Calculated properties

Calculations on Mg2CdZnO4 [C2/m] (+1% biaxial strain in the (100) plane) with DFT (PBEsol) yield a largest Mg–ligand distance in the first coordination shell of 2.223 Å and an out-of-plane strain ε⊥ for the (100) orientation of -0.760 %.
With DFT (PBEsol), we obtain for ordered Mg0.5Cd0.5S0.5Se0.5 [#25] (ε_[010] = -0.5%, uniaxial) a largest Mg–ligand distance in the first coordination shell of 2.559 Å and a mean transverse normal strain of 0.183 %.
With DFT (PBEsol), we obtain for ordered Na2MgSe0.5S1.5 [#42] a largest Mg–ligand distance in the first coordination shell of 2.709 Å.
With DFT (PBEsol), we obtain for MgAg2 [#63] (P = 4 GPa) a largest Mg–ligand distance in the first coordination shell of 3.031 Å and a volume change of -4.056 %.
With DFT (PBE), we obtain for ordered Mg0.5Zn0.5O [#6] ((001) in-plane biaxial strain of -1.5%) a largest Mg–ligand distance in the first coordination shell of 1.993 Å and an out-of-plane strain ε⊥ for the (001) orientation of 1.540 %.
Calculations on ordered Mg0.5Zn0.5S0.25Te0.75 [#6] ((001) in-plane biaxial strain of -0.8%) with DFT (PBEsol) yield a largest Mg–ligand distance in the first coordination shell of 2.748 Å and an out-of-plane strain ε⊥ for the (001) orientation of 0.540 %.
Calculations on clinopyroxene MgGeO3 [#15] (P = 4.5 GPa) with DFT (PBE) yield a largest Mg–ligand distance in the first coordination shell of 2.168 Å and a volume change of -3.673 %.
With DFT-LDA, we obtain for ordered Mg0.5Zn0.5F2 [#65] ((001) in-plane biaxial strain of -2.25%) a largest Mg–ligand distance in the first coordination shell of 1.978 Å.
Calculations on MgZn5S6 [Cm] (at 6 GPa) with DFT (PBE) yield a largest Mg–ligand distance in the first coordination shell of 2.387 Å and a volume change of -7.373 %.
With DFT (PBE), we obtain for ordered MgGe0.5Si0.5N2 [#7] (ε_[010] = -0.75%, uniaxial) a largest Mg–ligand distance in the first coordination shell of 2.125 Å and a mean transverse normal strain of 0.197 %.
With r2SCAN meta-GGA, we obtain for ordered Mg0.375Cd0.375Zn0.25O [#25] ((001) in-plane biaxial strain of +3%) a largest Mg–ligand distance in the first coordination shell of 2.402 Å and an out-of-plane strain ε⊥ for the (001) orientation of -2.168 %.
With r2SCAN meta-GGA, we obtain for MgCdZnO3 [#8] ((001) in-plane biaxial strain of +0.5%) a largest Mg–ligand distance in the first coordination shell of 2.024 Å and an out-of-plane strain ε⊥ for the (001) orientation of -0.597 %.
Calculations on ordered Ba0.5Ca0.5MgZn [#38] ((100) in-plane biaxial strain of -1%) with DFT (PBE) yield a largest Mg–ligand distance in the first coordination shell of 3.617 Å and an out-of-plane strain ε⊥ for the (100) orientation of 0.616 %.
Calculations on Mg3Zn4S3Se4 [Imm2] (-4.5% biaxial strain in the (001) plane) with DFT (PBEsol) yield a largest Mg–ligand distance in the first coordination shell of 2.521 Å and an out-of-plane strain ε⊥ for the (001) orientation of 5.490 %.
With DFT (PBEsol), we obtain for Mg3SeTe2 [#44] (ε_[100] = +1.5%, uniaxial) a largest Mg–ligand distance in the first coordination shell of 2.791 Å and a mean transverse normal strain of -0.547 %.
Calculations on wadsleyite (Mg2SiO4) (ε_[001] = +0.5%, uniaxial) with DFT (PBEsol) yield a largest Mg–ligand distance in the first coordination shell of 2.134 Å and a mean transverse normal strain of -0.118 %.